DFT results

cubic InOSc<sub>3</sub> in #221 was studied in LDA+U+SOC, where its D(E) averaged from about 0.2 eV below to about 0.2 eV above E<sub>F</sub> equals 0.663 states/eV per atom.
tetragonal GaGeNaS<sub>4</sub> in #82 was studied in LDA, where its ΔH<sub>f</sub> equals -0.77 eV per atom.